First-principles data

compound	symmetry	case	theory	ionisation energy [eV]
α-MnMoO4-type chromium vanadate	-	(110) slab	r2SCAN+U+rVV10	6.33
monoclinic Hg(C5H3N6)2·2H2O	P21/c, monoclinic	(001) slab	r2SCAN+rVV10	6.40
orthorhombic SrCu2SiSe4	I222, orthorhombic	(010) slab	DFT-r2SCAN	4.99
monoclinic Sr5CaO6	C2/m, monoclinic	(131) slab	DFT-r2SCAN	3.78